First-principles data

Compound; Symmetry; Method; Calculated band gap [eV]; experiment
cristobalite-type germanium dioxide; P41212; r2SCAN; 4.20; GeO2 (rutile, P42/mnm): optical gap 5.35 eV (direct-allowed transition)